Computed values

1. BaSrAl4S8 (C222, orthorhombic), (100) plane strained biaxially by -2%: TPSSh calculated minimum vertical band gap 4.743 eV
2. CsAlS2 (C2/c, monoclinic), uniaxial strain ε = -1.5% along [010]: GLLB-SC calculated minimum vertical band gap 6.584 eV
3. ordered Sc0.6Al0.4N (I-4m2, tetragonal), cell parameters taken from Sc3Ga2N5: B3PW91 calculated minimum vertical band gap 3.664 eV
4. Ag2CdGeTe3Se (Cm, monoclinic): HISS calculated minimum vertical band gap 0.926 eV, orientationally averaged effective hole mass (harmonic average) 0.233 m_0